| formula | case | method | remark | VBM depth below vacuum [eV] |
|---|---|---|---|---|
| BSb | two-dimensional crystal | DFT (PBEsol) | - | 4.57 |
| PtS2 (platinum sulfide) | two-dimensional crystal | r2SCAN meta-GGA | - | 6.66 |
| ZrSnS4 (zirconium tin sulfide) | two-dimensional crystal | r2SCAN meta-GGA | - | 6.81 |
| ScInSe3 | sheet | HSE06 hybrid DFT | doubtful | 5.32 |
| SnS2 (tin sulfide) | two-dimensional crystal, ε_biax = +4% in plane | PBE+D3 | - | 6.99 |
| ZrSeTe | two-dimensional crystal | DFT (PBE) | doubtful | 5.55 |
| WSeTe | two-dimensional crystal | r2SCAN meta-GGA | - | 4.98 |
| InSe (indium selenide) | two-dimensional crystal | DFT-LDA | - | 6.21 |
| MnBi2S4 (manganese bismuth sulfide) | two-dimensional crystal | HSE06 hybrid DFT | - | 6.20 |
| SnO (tin oxide) | two-dimensional crystal, ε_biax = +2% in plane | DFT (PBEsol) | - | 5.38 |
| ordered SnS0.5Se0.5 | two-dimensional crystal | revTPSS | doubtful: the k-points may have missed a band edge, or a crossing of bands | 4.49 |
| BiInSe3 (bismuth indium selenide) | two-dimensional crystal | HSE06 hybrid DFT | doubtful | 6.20 |
| SnCdSSe | two-dimensional crystal | DFT (PBEsol) | - | 4.34 |
| BiSbSeTe2 | two-dimensional crystal, uniaxial ε = +1.5% along the shortest lattice translation | DFT (PBEsol) | - | 5.21 |
| GeSb2SeTe3 | sheet | r2SCAN meta-GGA | doubtful | 4.81 |
| TiS2 (titanium sulfide) | two-dimensional crystal, at the lattice parameters of HfS2 | DFT (PBE) | - | 6.32 |
| In2PBr | two-dimensional crystal, ε_biax = +1.2% in plane | PBE+D3(BJ) | doubtful: the k-points may have missed a band edge, or a crossing of bands | 5.66 |
| ZnSnI4 (zinc tin iodide) | two-dimensional crystal | DFT (PBE) | - | 5.61 |
| In2TeSe | sheet | DFT (PBEsol) | doubtful | 5.59 |
| GeSnS2Se2 | two-dimensional crystal, uniaxial ε = -1.2% along the shortest lattice translation | HSEsol | - | 6.43 |
| WSSe | two-dimensional crystal, ε_biax = +2% in plane | HSE03 | doubtful | 5.32 |
| KBiCl4 (potassium bismuth chloride) | two-dimensional crystal | DFT-LDA | - | 7.58 |
| Cd2ZnCl6 | sheet, +3.6% biaxial strain in its plane | WC | - | 8.08 |
| ordered InSe0.5S0.5 | two-dimensional crystal, uniaxial ΔL/L0 = +2% along the in-plane direction orthogonal to a shortest lattice vector | PBEsol+D3 | - | 6.11 |
| InS | sheet | HSE06@PBE | - | 6.92 |
| ordered SnSe0.5S1.5 | two-dimensional crystal | r2SCAN meta-GGA | - | 6.84 |
| ordered W0.5Mo0.5Se2 | two-dimensional crystal | WC | - | 5.26 |
| SnBi2Te4 (tin bismuth telluride) | two-dimensional crystal | DFT-LDA | - | 5.23 |
| ordered W0.5Mo0.5S2 | two-dimensional crystal | HSEsol | doubtful: the step to a band edge, which was taken from another method's bands, may not hold here | 6.15 |
| In4Te2SeS | sheet, +1.5% uniaxial strain along a shortest lattice vector | DFT-LDA | doubtful | 5.52 |
| As2Te3 | two-dimensional crystal | revPBE+D3 | - | 4.76 |
| GaTe (gallium telluride) | two-dimensional crystal | r2SCAN meta-GGA | - | 5.51 |